Crystal & Space group & System & Theory & Result \\
\hline
Ag3OF2 & C2/m & - & r2SCAN & E_above_hull 44 meV atom⁻¹; cohesive energy of the solid 2.98 eV atom⁻¹; theoretical density 7.41 g/cm^3 \\
Li2ZrCl6 & #163 & - & r2SCAN+rVV10 & mean Bader effective charge Q_B of Li 0.91 e; mean Bader effective charge Q_B of Zr 2.46 e; mean Bader effective charge Q_B of Cl -0.71 e \\
Hf3TaV8 & P3m1 & - & r2SCAN & net spin magnetisation including spin-orbit coupling 3.44 μB per formula unit \\
Ca2Cu3ZnGe4 & #115 & - & r2SCAN & ρ × λ (worst axis) 24.0 ×10⁻¹⁶ Ω m² \\
HgBeSe2 & I-42d & - & r2SCAN & zz component of the Be electric-field-gradient tensor in its principal axis system -0.058 ×10²¹ V/m²; asymmetry parameter η of the Be EFG tensor 0.00; magnitude of the Be quadrupole coupling constant 0.074 MHz; Be NQR frequency ν_NQR (highest line) 0.037 MHz; zz component of the Se electric-field-gradient tensor in its principal axis system -6.08 ×10²¹ V/m²; asymmetry parameter η of the Se EFG tensor 0.02 \\
SrBi & #194 & - & r2SCAN+rVV10 & density of states at the Fermi energy 0.28 per eV per atom \\
ZnCoON & #129 & - & r2SCAN & bandgap pressure coefficient α_P -3.8 meV/GPa; calculated hydrostatic deformation potential of the gap (dE_g/dlnV) 0.57 eV; calculated dE_g^dir/d ln V -0.57 eV; fractional change in magnetic moment per fractional change in volume 0.24; bulk modulus B 151 GPa \\
Zr6CON & #102 & - & r2SCAN & heat of formation -1.36 eV atom⁻¹ \\
Ba2SnS4 & #33 & 119Sn Mössbauer spectrum & r2SCAN+rVV10 & mean isomer shift δ with respect to CaSnO3 or SnO2 1.23 mm/s \\
LaAuAs & P63/mmc & - & r2SCAN & heat of formation -1.15 eV atom⁻¹ \\
K3Sm2ErO6 & #12 & - & r2SCAN & heat of formation -2.96 eV atom⁻¹ \\
CsZn2UCl8 & #148 & - & r2SCAN+U & net spin moment 0.25 Bohr magnetons per atom \\
Sc6HfZr2 & #12 & - & r2SCAN & net spin moment 0.33 Bohr magnetons per atom \\
EuCo2Si2 & #139 & - & r2SCAN & net spin moment 1.38 Bohr magnetons per atom \\
SmCu2In & #225 & - & r2SCAN & abs. cross section per particle volume (small sphere in water, 400–700 nm) 16 μm²/μm³; abs. cross section per particle volume (small sphere in water, 700–1350 nm) 7.2 μm²/μm³ \\
CaCoGa3 & Pnma & - & r2SCAN & average volume per atom 17.6 Å³ per atom \\